melt-quenched amorphous InGaZnO4 (quench rate 3 K/ps), In atom (bonded to 6 O; 3.71 Å from the defect) at an O vacancy holding one H (charge -1; as H on metal; the missing O was bonded to 2 Ga and 2 Zn; nearest metals Ga at 1.6 Å, Zn at 1.7 Å, Zn at 2.0 Å, Ga at 2.5 Å and Zn at 3.4 Å)
functional: HSE06 on r²SCAN geometries
remark: such values missed their lab check, which had only other elements; a learned potential made the glass; it may ionize in a larger cell; metals trap two of the electrons, and in HSE06 such forms are almost never as stable as charge +1
¹¹⁵In quadrupolar coupling constant C_Q: 257 MHz

amorphous ternary oxide containing indium and gallium in a mole ratio of 1 to 5, O atom (bonded to 3 Ga; 3.25 Å from the defect) at an O vacancy with one H 2.9 Å away (charge -1; as H on metal; the missing O was bonded to 4 Ga; the metals nearest to the vacant site are Ga at 1.4 Å, Ga at 1.5 Å, Ga at 2.4 Å, Ga at 3.5 Å and Ga at 3.8 Å)
functional: LAK on r²SCAN geometries
remark: such values missed their lab check; a learned potential made the glass; metals trap two of the electrons, and in HSE06 such forms are almost never as stable as charge +1
oxygen-17 quadrupolar coupling C_Q: 5.72 MHz

amorphous ternary oxide containing indium and gallium in a mole ratio of 1 to 1, O atom (neighbours Ga at 1.94 Å (which has 4 O), Ga at 1.97 Å (5 O), In at 2.04 Å (4 O)), sample 7, generated by quenching, no defect introduced, smeared by 1 eV, energy axis anchored to the peak position measured for ZnO
functional: LAK with a full core hole on r²SCAN geometries
remark: such values missed their lab check; a learned potential made the glass
photon energy at which the O K-edge absorption cross section first reaches 0.25 Mb: 530.60 eV
center of gravity of the O K-edge absorption from 528 to 548 eV: 538.77 eV
energy of the 1st of 3 peaks in the oxygen K-edge X-ray absorption spectrum: 531.1 eV
energy position of oxygen K-edge XANES peak 2 of 3: 534.6 eV
photon energy at the 3rd of 3 O K-edge absorption maxima: 541.1 eV

wurtzite aluminium nitride in P6_3mc, hexagonal, S-S pair (S_N–S_N), charge -1, spin 1/2, about Cs symmetry, nucleus: S with 4 Al at 2.21 to 2.25 Å, part of the defect, 2.25 Å from the atom with the most spin
functional: DFT-HSE06
remark: the isotropic part lacks core polarization
³³S A-tensor eigenvalue with the smallest absolute value: 0.30 MHz
³³S principal hyperfine coupling constant of intermediate magnitude: 0.32 MHz
largest-magnitude principal component of A(³³S): 0.40 MHz

(100)-oriented anatase TiO2/GeO2 superlattice, 2 and 1 cation planes in turn, stress-free, space group Imma
functional: DFT-PBEsol
remark: not checked against measurements
frequency of the lowest optical mode at Γ in the 36-atom cell without LO-TO splitting: 104 cm^-1
max. optical phonon freq. at Γ (36-atom cell, no NAC): 810 cm^-1

pristine (110) surface of rutile TiO2, ordered monolayer of the thiol C7H8S (R-SH → RS* + H*, R = benzyl, H* on a surface anion)
functional: rev-vdW-DF2
remark: not checked against measurements; sensitive to the slab's thickness; a small difference, which magnifies errors; at one density or more, protons moved, so the layer isn't quite the equation's product
ΔE per added molecule (2.61 → 3.49 molecules/nm², ΔE < 0 favorable): -1.7 eV

bare monoclinic HfO2(001), C atom (in C4F4; bonded to 2 C, and to Hf of the surface) of reacted hexafluorobutadiene (split into C4F4 (on Hf and O) and 2 × F (on Hf)), coverage 0.95 per nm²
functional: HSE06 ΔSCF on r²SCAN+rVV10 geometries
remark: its lab check passed, but had no case like this; the surface is metastable, as it has a lower form; other products may be lower; less sure, as electrons probably drifted into a level that the hole pulls down
C 1s binding energy (referenced to the vacuum level of the adsorbate-free surface, calibrated to one measured line): 290.27 eV

orthorhombic Hf0.5Zr0.5O2(100) on amorphous SiO2, Zr atom (bonded to 7 O at 2.10 to 2.27 Å; 2.8 Å from the defect's centre; 4.1 Å into the orthorhombic Hf0.5Zr0.5O2 from the interface) at interstitial H (charge +1; 3.9 Å into the orthorhombic Hf0.5Zr0.5O2 from the interface) in a stack
functional: PBEsol ΔSCF on HSE06 geometries
remark: atoms' shifts narrowly missed their lab check; one small model of the interface; the alloy is an ordered stand-in
Zr 3d chemical shift relative to the same atom in the absence of the defect: 0.16 eV
Zr 3d chemical shift due to initial-state effects, relative to the same atom in the defect-free system: 0.19 eV
final-state component of the Zr 3d CLS vs. the same atom in the defect-free cell: -0.03 eV